cubic Co2RuSn (Fm-3m) by DFT (PBEsol) (remark: doubtful: the cell is unstable against strain in DFT) → elastic constant C11 186.8 GPa, elastic constant C12 206.3 GPa, elastic constant C44 88.11 GPa
monoclinic Pt4Si3Ge (Pm) by AM05 (remark: doubtful: it includes the strain energy of another functional's geometry) → energy of formation -0.68 eV/atom
cubic Sr2RuInO6 (Fm-3m), lattice parameters set to Sr2RuAlO6 values by HSE12s → largest spin moment on one atom 1.808 μB
GeNH6F (R3m) by r2SCAN+D3(BJ) (remark: doubtful) → lattice constant c 14.95 Å
rhombohedral Ca2SbI (R-3m) by DFT (PBEsol) → energy of formation -1.34 eV/atom
orthorhombic CaB2Se4 (Cccm) by HSE06 hybrid DFT → volume 21.1 Å³/atom
orthorhombic CdHg3ZnSe5 (Imm2) by r2SCAN meta-GGA (remark: without LO-TO splitting) → top optical phonon 201 cm-1
orthorhombic V2CuS4 (Imm2) by DFT (PBEsol) → density of states within about 0.2 eV of the Fermi level 0.652 states/eV per atom
orthorhombic Y2AgGe (Amm2), lattice parameters set to Y2AgSi values by HSE03 → density of states within about 0.2 eV of the Fermi level 0.531 states/eV per atom, mean Fermi velocity 3.167 10⁵ m/s
orthorhombic Au3Ag (Pmm2), under an applied pressure of 3 GPa by r2SCAN-L → volume 17.6 Å³/atom
SnSiO4 (P2221) by AM05 → volume 18.2 Å³/atom
Sc3ZrN4 (Cmmm) by r2SCAN meta-GGA → density 5.080 g/cm³, mean distance to the nearest neighbour 2.254 Å, lattice constant a 6.389 Å, lattice constant b 9.030 Å, lattice constant c 3.197 Å, mean distance from the Zr site to its 6 nearest neighbours 2.252 Å
tetragonal K2LiScI2Br4 (I4/m), biaxially strained by +0.75% in the (110) plane by r2SCAN meta-GGA → volume 32.4 Å³/atom
φ-AgIn2 (I4/mcm) by HISS → lowest optical phonon at the zone centre (negative if imaginary) 53.19 cm⁻¹
trigonal WMo3SSe7 (P3m1), under an applied pressure of 4.5 GPa by evGW0@r2SCAN → computed smallest direct gap 1.523 eV
rhombohedral Zn2Pb2SnS5 (R3m) by HSE06 hybrid DFT → computed band gap 0.33 eV